Simulation summary

Within r2SCAN+rVV10, the reaction HfCl4 → HfCl3* + Cl* at a full inhibitor layer of aniline (bound by aniline → C6H6N* + H*; 1.4 per nm²) on dried a-SiO₂ with strained, exposed Si sites and 1.4 free OH/nm² (supercell area of 1.45 nm²) (remark: an unconfirmed saddle; one patch of a glass that a learned potential made; the slab has a lower form) is found to have a reacting Hf-O distance at the transition state of 1.91 Å, a reacting Cl-Si distance at the transition state of 2.55 Å, a reacting Hf-Cl distance at the transition state of 2.66 Å and a reacting O-Si distance at the transition state of 3.35 Å. The reaction [C6H15O3Si]* + Hf(MeCp)2Me(OMe) → Me* + [C6H15O3Si]Hf(MeCp)2(OMe)* (Hf(MeCp)2Me(OMe) = methoxo(methyl)bis(methylcyclopentadienyl)hafnium) at a full inhibitor layer of trimethoxy(propyl)silane (bound by Si(nPr)(OMe)3 → SiC6H15O3* + ½ H2; 1.9 per nm²) on clean (0001) surface of ruthenium (supercell area of 1.57 nm²) was studied in r2SCAN+rVV10, where its reacting Hf-O distance at the transition state equals 3.18 Å, its reacting Hf-C distance at the transition state equals 3.24 Å and its reacting C-Ru distance at the transition state equals 2.28 Å.